Calculated properties

Q: What does DFT-PBEsol give for Cs4InVP4 (space group I222) (+4.5% shear strain between [010] and [100])?
A: The calculated band gap is 0.2 eV.

Q: What does DFT-PBE give for WO3 (tungsten trioxide) (space group Im-3) (+3.6% shear strain between [001] and [110]) (remark: doubtful)?
A: The harmonic average of the effective mass of holes over crystal directions is 1.896 m0.

Q: What does PBEsol+D3(BJ) give for GaAl5P3As3 (space group P3m1) (-2% biaxial strain in the (0001) plane)?
A: The calculated direct band gap is 1.835 eV.

Task: estimate the DFT-r2SCAN result for LiMn3O2F6 (space group P21/c).
Answer: total magnetic moment per atom 1.0 Bohr magnetons per atom